Calculated properties

LiBrF6 (space group R-3m) by AM05 (remark: doubtful: it includes the strain energy of another functional's geometry) => heat of formation -1.37 eV atom⁻¹
NbS2H (space group R3m) by DFT (LDA) => calculated energy band gap 1.51 eV
Ge3N4 (space group P31c), +1.2% biaxial strain in the (11-20) plane by DFT (r2SCAN) => E(ε) − E(0) 3.934 meV atom⁻¹, mean in-plane stress (negative in compression) 4.207 GPa
Lu3O4Br (space group P4/mmm), lattice fixed to that of La3O4Br by DFT (r2SCAN) (remark: without LO-TO splitting) => highest optical phonon frequency at Γ 497 cm-1
V2NiSi2 (space group P4/mbm) by hybrid DFT (HSE06) => C33 265.7 GPa, C44 159.8 GPa, polycrystalline Poisson's ratio ν (Hill average) 0.258, polycrystalline P-wave velocity 7.864 km s⁻¹, polycrystalline shear wave velocity 4.492 km s⁻¹, elastic-constant Debye temperature T_D 644.3 K
BaSrAsI (space group R3m), -1.6% biaxial strain in the (11-20) plane by DFT (r2SCAN) (remark: without LO-TO splitting) => highest optical phonon frequency at Γ 152 cm-1
CaBiTe3 (space group C2/m) by hybrid DFT (HSE06) (remark: doubtful: it relaxed to a cell whose proportions differ from the given one's by over 8%; without LO-TO splitting) => highest optical phonon frequency at Γ 156 cm-1
La4Se3O4 (space group Amm2), -2.4% biaxial strain in the (010) plane, other dimensions held by DFT-PBEsol (remark: without LO-TO splitting) => highest optical phonon frequency at Γ 494 cm-1
TaNb3N4O4 (space group Cm) by DFT (r2SCAN) => cell volume per atom 13.5 Å³ per atom
Na3AgAu2F6 (space group C2/m) by PET-MAD-S 1.6 (machine-learned potential) => cell volume per atom 15.0 Å³ per atom
Ba2CuPdGe6 (space group Amm2) by DFT (r2SCAN) => lowest zone-center optical phonon frequency (negative if imaginary) 78.25 cm-1
Nb3Rh (space group P4/mmm) by DFT-PBEsol (remark: without LO-TO splitting) => highest optical phonon frequency at Γ 250 cm-1
CuNb2Sb3 (space group P-4m2), -0.75% axial strain in the [001] direction by PET-MAD-S 1.6 (machine-learned potential) => cell volume per atom 19.9 Å³ per atom
Mg2SeTe (space group P4/mmm) by DFT (LDA) => bulk modulus K 61 GPa
SrLaAgSn (space group F-43m) by hybrid DFT (HSE06) => lowest zone-center optical phonon frequency (negative if imaginary) 61.74 cm-1
Mg2LaScMn4Al2 (space group C222) by PET-OMat-S (machine-learned potential) => cell volume per atom 18.3 Å³ per atom